Simulation summary

With transition-state theory on rev-vdW-DF2//r2SCAN+rVV10, we obtain for the reaction HfCl4 → HfCl3* + Cl* at a full inhibitor layer of dichlorodimethylsilane (bound by SiMe2Cl2 + H* → SiC2H6Cl* + HCl; 3.3 per nm²), less one molecule per cell, on amorphous HfO₂ film surface with an areal OH density of 6.7/nm² (surface cell area 1.19 nm², p = 10 Pa) (remark: not checked against measurements; an unconfirmed saddle; one patch of a glass that a learned potential made; the product can fall back, so it assumes a further step that takes 1 s; with estimated vibrations) a log10 of net reaction events per site per second at 150 °C, disregarding competing reactions of -7.9, a log10 of net reaction events per site per second at 250 °C, disregarding competing reactions of -8.8 and a log10 of net reaction events per site per second at 350 °C, disregarding competing reactions of -9.6.